We ran HSE06 on r2SCAN geometries on an O atom (bonded to 1 In and 2 Ga at 1.85 to 2.10 Å) (the lower in coupling of 2 such) in non-crystalline In-Ga oxide of metal composition In:Ga = 1:2 (defect-free, quenched sample 8) (remark: such values missed their lab check; a learned potential made the glass) and found that its ¹⁷O NMR quadrupolar coupling parameter C_Q is 4.75 MHz.